compound  case  theory  remark  result
H-terminated Si(111) with one H per top-layer Si atom  etch step (*Si)3SiH + MeOH(g) → (*Si)3Si(OCH3) + H2(g) (MeOH replacing H), lateral cell area of 1.15 nm²  transition-state theory on rev-vdW-DF2//r2SCAN+rVV10  r2SCAN+rVV10 missed its lab check on barriers  log10 of the rate of crossing the barrier in s⁻¹ (from the gas at 1 Torr, per free site, 25 °C) -18.1; log10 of the rate of crossing the barrier in s⁻¹ (from the gas at 1 Torr, per free site, 250 °C) -9.7; log10 of the rate of crossing the barrier in s⁻¹ (from the gas at 1 Torr, per free site, 600 °C) -5.1; log10 of the rate constant of crossing the barrier in s⁻¹ (from the adsorbed state, 25 °C) -10.2; log10 of the rate constant of crossing the barrier in s⁻¹ (from the adsorbed state, 250 °C) -1.0
α-cristobalite SiO2(101) with 4.9 Q3 silanols (single Si-OH) per nm²  reaction O-SiH(NMe2)2* + H2O2 → O-Si(NMe2)2(OH)* + H2O (oxidant's insertion; following O-H* + SiH(NMe2)3 → O-SiH(NMe2)2* + HNMe2; the grafted Si is bonded to one O of the surface), 1.63 nm² slab cell  transition-state theory on ωB97M-V//r2SCAN+rVV10  not checked against measurements  log10 of the rate of crossing the barrier in s⁻¹ (from the gas at 1 Torr, per free site, 100 °C) -9.9; log10 of the rate of crossing the barrier in s⁻¹ (from the gas at 1 Torr, per free site, 200 °C) -7.5; log10 of the rate of crossing the barrier in s⁻¹ (from the gas at 1 Torr, per free site, 300 °C) -5.8; log10 of the rate of crossing the barrier in s⁻¹ (from the gas at 1 Torr, per free site, 400 °C) -4.7; log10 of the rate constant of crossing the barrier in s⁻¹ (from the adsorbed state, 100 °C) -7.6; log10 of the rate constant of crossing the barrier in s⁻¹ (from the adsorbed state, 200 °C) -3.2